Computed values

We ran vdW-DF3-opt2 on TiCoBi (space group No. 216) and found that its min. optical phonon freq. at Γ (imag. as negative) is 205.1 cm⁻¹.
When BaAgAl2 (space group No. 166) is calculated with PET-OMat-S (machine-learned potential), the min. optical phonon freq. at Γ (imag. as negative) is 64.57 cm⁻¹.
We ran CHGNet 0.3.0 (machine-learned potential) on Fe5NiGa2 (space group No. 139) (under biaxial strain of -3% in the (100) plane, other dimensions fixed) and found that its min. optical phonon freq. at Γ (imag. as negative) is -29.26 cm⁻¹.
When Ti3S5Se (space group No. 146) is calculated with optB88-vdW, the min. optical phonon freq. at Γ (imag. as negative) is 100.5 cm⁻¹.
When LaCO3F (space group No. 189) (sheared by +3.6% between the [0001] and [11-20] axes) is calculated with r2SCAN, the min. optical phonon freq. at Γ (imag. as negative) is 54.76 cm⁻¹, the relative permittivity ε_r (electronic contribution, averaged over directions) is 3.105 and the direction-averaged n(0) is 1.762.
When NbRu2Pt (space group No. 123) (sheared by +1.12% between the [100] and [001] axes) is calculated with HSE06, the min. optical phonon freq. at Γ (imag. as negative) is 120.2 cm⁻¹.
We ran PET-OMAD-S+D3(BJ) (machine-learned potential) on Cd2Ga2S5 (space group No. 164) and found that its min. optical phonon freq. at Γ (imag. as negative) is 38.04 cm⁻¹.
We ran r²SCAN+rVV10 on SnSH2 (space group No. 8) (same cell size and shape as GeSH2) (remark: doubtful: it relaxed to a cell whose proportions differ from the given one's by over 8%) and found that its min. optical phonon freq. at Γ (imag. as negative) is 98.87 cm⁻¹.
When Ga5P4Bi (space group R3m) is calculated with PBEsol, the min. optical phonon freq. at Γ (imag. as negative) is 26.81 cm⁻¹.
We ran MACE-MPA-0 (machine-learned potential) on ZrV2N3 (space group No. 155) and found that its min. optical phonon freq. at Γ (imag. as negative) is -45.81 cm⁻¹.
We ran PBEsol on ordered Al1.5In0.5S3 (space group No. 8) ((001) biaxial strain, ε = +1%) and found that its min. optical phonon freq. at Γ (imag. as negative) is 58.62 cm⁻¹, its relative permittivity ε_r (electronic contribution, averaged over directions) is 4.548 and its direction-averaged n(0) is 2.133.
When SrO2 (space group No. 205) is calculated with LDA, the min. optical phonon freq. at Γ (imag. as negative) is 67.22 cm⁻¹, the relative permittivity ε_r (electronic contribution, averaged over directions) is 3.318, the direction-averaged n(0) is 1.822 and the optical anisotropy Δn (n_e − n_o) is 0.000.
We ran PBEsol on TiCuGeSi (space group P4/nmm) and found that its min. optical phonon freq. at Γ (imag. as negative) is 101.5 cm⁻¹, its e-ph resistivity at 300 K (I ∥ ab) is 20.99 μΩ-cm, its c-axis resistivity due to electron-phonon scattering at 300 K is 30.32 μΩ-cm, its EPC constant λ is 0.379 and its electron mean free path at 300 K is 6.421 nm.
When MoSi2-type HfPd2 is calculated with PBEsol, the min. optical phonon freq. at Γ (imag. as negative) is 136.4 cm⁻¹.
When Nb4GaSi (space group No. 97) (same cell size and shape as Zr4GaSi) is calculated with r2SCAN, the min. optical phonon freq. at Γ (imag. as negative) is 87.15 cm⁻¹.
We ran optB88-vdW on Sr2PtAl (space group No. 160) (under uniaxial strain of +2% in the [11-20] direction) and found that its min. optical phonon freq. at Γ (imag. as negative) is 68.96 cm⁻¹.